Formula & Symmetry & Case & Theory & Remark & Result \\
\hline
rhombohedral Co$_5$Pd$_3$ & R3m & external pressure of 5 GPa & r2SCAN+rVV10 & - & DOS near E$_F$ (about ±0.2 eV) 0.817 states/eV per atom; spin polarisation in the vicinity of the Fermi level -65.30 %; largest single-site spin moment (m$_{max}$) 2.141 μ_B \\
MnNi6Ga & P4/mmm & -1.6% uniaxial strain along [001] & WC & - & DOS near E$_F$ (about ±0.2 eV) 0.905 states/eV per atom; spin polarisation in the vicinity of the Fermi level -19.11 %; largest single-site spin moment (m$_{max}$) 2.963 μ_B \\
rhombohedral TcCuF$_6$ & R$\bar{3}$ & ε$_{biax}$ = +0.75% in the (0001) plane & OFR2 & doubtful: the average over energy may be far from the value at the Fermi level itself, and can even change the other way & DOS near E$_F$ (about ±0.2 eV) 1.498 states/eV per atom \\
orthorhombic CrIr$_3$Rh$_2$ & Amm2 & - & DFT (r2SCAN) & - & DOS near E$_F$ (about ±0.2 eV) 0.993 states/eV per atom \\
Ni2AgSn6 & C2/m & +1.5% biaxial strain in the (001) plane, other dimensions held & DFT (PBEsol) & - & DOS near E$_F$ (about ±0.2 eV) 0.446 states/eV per atom; total energy per atom referenced to zero strain 3.828 meV/atom; ⟨σ$_∥$⟩ (tension positive) 1.871 GPa \\
rhombohedral CuGeSe$_2$ & R$\bar{3}$m & using the SnGeSe$_2$ cell parameters & DFT (r2SCAN) & - & DOS near E$_F$ (about ±0.2 eV) 0.231 states/eV per atom \\
GeMoSe3Te & Pm & - & rev-vdW-DF2 & - & DOS near E$_F$ (about ±0.2 eV) 0.488 states/eV per atom \\
hexagonal Ta$_6$FeAl$_2$ & P$\bar{6}$2m & using the Zr$_6$FeAl$_2$ cell parameters & DFT (r2SCAN) & - & DOS near E$_F$ (about ±0.2 eV) 0.749 states/eV per atom \\
trigonal Pt$_2$Al$_3$ & P$\bar{3}$m1 & under uniaxial strain of +2.4% in the [0001] direction, other dimensions fixed & DFT (r2SCAN) & - & DOS near E$_F$ (about ±0.2 eV) 0.163 states/eV per atom; total energy per atom referenced to zero strain 8.678 meV/atom; uniaxial stress σ (positive in tension) 7.020 GPa \\
1T'-TaTe$_2$ & - & external pressure of 1.5 GPa & rev-vdW-DF2 & - & DOS near E$_F$ (about ±0.2 eV) 0.372 states/eV per atom \\
cubic TaC & - & -3.6% (111) biaxial strain, out-of-plane dimension fixed & HSE12 & - & DOS near E$_F$ (about ±0.2 eV) 0.223 states/eV per atom; Fermi-surface average of v$_F$ 13.04 10⁵ m/s; total energy per atom referenced to zero strain 82.58 meV/atom; ⟨σ$_∥$⟩ (tension positive) -36.30 GPa \\
In3Ag2Co2Sb3 & P3m1 & at 8 GPa & HSE12s & - & DOS near E$_F$ (about ±0.2 eV) 0.314 states/eV per atom \\
tetragonal MgTaBi & P4/nmm & using the MgHfBi cell parameters & DFT (r2SCAN) & - & DOS near E$_F$ (about ±0.2 eV) 0.679 states/eV per atom; stiffness matrix element C11 67.05 GPa; stiffness matrix element C12 92.11 GPa; stiffness matrix element C13 26.74 GPa; stiffness matrix element C33 61.78 GPa; stiffness matrix element C44 20.48 GPa \\
tetragonal Ni$_2$MnGa & I4/mmm & external pressure of 5 GPa & DFT (PBEsol) & doubtful: the average over energy may be far from the value at the Fermi level itself, and can even change the other way & DOS near E$_F$ (about ±0.2 eV) 0.457 states/eV per atom; spin polarisation in the vicinity of the Fermi level 3.99 % \\
3R-TaSe2 & R3m & at 6 GPa & HSE06+D3(BJ) & - & DOS near E$_F$ (about ±0.2 eV) 0.579 states/eV per atom; Fermi-surface average of v$_F$ 3.890 10⁵ m/s \\
D022 NbAl$_3$ & - & ε$_{biax}$ = +1% in the (110) plane & DFT (LDA) & - & DOS near E$_F$ (about ±0.2 eV) 0.164 states/eV per atom; Fermi-surface average of v$_F$ 2.927 10⁵ m/s; total energy per atom referenced to zero strain 3.199 meV/atom; ⟨σ$_∥$⟩ (tension positive) 3.382 GPa \\
monteponite (CdO) & - & ε$_{biax}$ = -0.8% in the (001) plane & DFT (r2SCAN) & - & DOS near E$_F$ (about ±0.2 eV) 0.040 states/eV per atom; total energy per atom referenced to zero strain 1.259 meV/atom; ⟨σ$_∥$⟩ (tension positive) -1.917 GPa \\
hexagonal Co$_3$Ru & P$\bar{6}$m2 & - & mBEEF & - & DOS near E$_F$ (about ±0.2 eV) 0.955 states/eV per atom; Fermi-surface average of v$_F$ 3.311 10⁵ m/s; spin polarisation in the vicinity of the Fermi level -28.01 %; largest single-site spin moment (m$_{max}$) 1.857 μ_B \\
cubic La$_2$FeScSe$_6$ & Fm$\bar{3}$m & - & AM05 & - & DOS near E$_F$ (about ±0.2 eV) 0.546 states/eV per atom; spin polarisation in the vicinity of the Fermi level -84.63 %; largest single-site spin moment (m$_{max}$) 0.877 μ_B \\
hexagonal MgYPd & P$\bar{6}$2m & - & DFT (PBEsol) & - & DOS near E$_F$ (about ±0.2 eV) 0.779 states/eV per atom \\
tetragonal Ti$_2$Nb$_2$MoNi & P4mm & - & DFT (LDA) & - & DOS near E$_F$ (about ±0.2 eV) 1.104 states/eV per atom \\
Ti2Ag & I4/mmm & -2.25% uniaxial strain along [001] & DFT (r2SCAN) & - & DOS near E$_F$ (about ±0.2 eV) 0.496 states/eV per atom; Fermi-surface average of v$_F$ 4.081 10⁵ m/s; total energy per atom referenced to zero strain 1.193 meV/atom; uniaxial stress σ (positive in tension) -1.308 GPa \\
orthorhombic Sn$_2$Te$_2$Se & Cmc2$_1$ & -0.75% [100] uniaxial strain & DFT (r2SCAN) & - & DOS near E$_F$ (about ±0.2 eV) 0.472 states/eV per atom \\
orthorhombic FeCo$_3$B$_4$ & Pmm2 & - & TM & - & DOS near E$_F$ (about ±0.2 eV) 0.398 states/eV per atom; spin polarisation in the vicinity of the Fermi level 8.00 %; largest single-site spin moment (m$_{max}$) 0.912 μ_B \\
PtPdSi2 & Fm-3m & - & DFT (LDA) & - & DOS near E$_F$ (about ±0.2 eV) 0.315 states/eV per atom; Fermi-surface average of v$_F$ 9.279 10⁵ m/s \\
Sr3SiO & Pm-3m & on the lattice of Ca3SiO & DFT (PBEsol) & - & DOS near E$_F$ (about ±0.2 eV) 0.045 states/eV per atom \\
cubic TiFeNiZn & F$\bar{4}$3m & - & DFT (r2SCAN) & - & DOS near E$_F$ (about ±0.2 eV) 0.259 states/eV per atom; Fermi-surface average of v$_F$ 2.620 10⁵ m/s \\
TaAu & Cmme & - & r2SCAN+rVV10 & - & DOS near E$_F$ (about ±0.2 eV) 0.669 states/eV per atom; Fermi-surface average of v$_F$ 5.050 10⁵ m/s \\
YAg & Cmcm & - & optB88-vdW & - & DOS near E$_F$ (about ±0.2 eV) 0.981 states/eV per atom; Fermi-surface average of v$_F$ 3.013 10⁵ m/s \\
rhombohedral ordered SbGaSe$_{1.5}$Te$_{1.5}$ & R3m & - & rev-vdW-DF2 & - & DOS near E$_F$ (about ±0.2 eV) 0.179 states/eV per atom \\
CoPb & C2/m & on the lattice of CoSn & DFT (r2SCAN) & - & DOS near E$_F$ (about ±0.2 eV) 0.680 states/eV per atom \\
tetragonal Ni$_4$Re & I4/m & - & DFT (PBEsol) & - & DOS near E$_F$ (about ±0.2 eV) 0.692 states/eV per atom \\